CrNi3S4 (space group P-43m) by GGA-PBEsol (remark: without LO-TO splitting) → highest optical phonon frequency at Γ 464 cm⁻¹
ZrZn2Ga (space group P63/mmc) by PET-MAD-S 1.6 (machine-learned potential) (remark: without LO-TO splitting) → highest optical phonon frequency at Γ 221 cm⁻¹
Hf2Sn (space group I4/mmm) by HSE (remark: without LO-TO splitting) → highest optical phonon frequency at Γ 159 cm⁻¹
Hf6CoSe2 (space group P-62m) by HSE (remark: without LO-TO splitting) → highest optical phonon frequency at Γ 226 cm⁻¹
Mg3Au4Ga (space group P4/mmm) by HSE (remark: without LO-TO splitting) → highest optical phonon frequency at Γ 259 cm⁻¹
BeCd6Se5Te2 (space group R3m) by PET-MAD-S 1.6 (machine-learned potential) (remark: without LO-TO splitting) → highest optical phonon frequency at Γ 506 cm⁻¹
Zr2Sn3S6Se4 (space group P3m1) by PET-OMat-S+D3(BJ) (machine-learned potential) (remark: without LO-TO splitting) → highest optical phonon frequency at Γ 341 cm⁻¹
CTe2 (space group Pbcn), at a pressure of 1 GPa by rVV10 (remark: without LO-TO splitting) → highest optical phonon frequency at Γ 1055 cm⁻¹
Ti2CoAl2 (space group R3m) by EAM (force field) (remark: without LO-TO splitting) → highest optical phonon frequency at Γ 287 cm⁻¹
IrNiCuAl (space group Pmmm) by optPBE-vdW (remark: without LO-TO splitting) → highest optical phonon frequency at Γ 303 cm⁻¹
La2Pt3Cd3 (space group Amm2) by MACE-MPA-0 (machine-learned potential) (remark: without LO-TO splitting) → highest optical phonon frequency at Γ 137 cm⁻¹
ScPtAuCu (space group Pmmm) by GGA-PBEsol (remark: without LO-TO splitting) → highest optical phonon frequency at Γ 232 cm⁻¹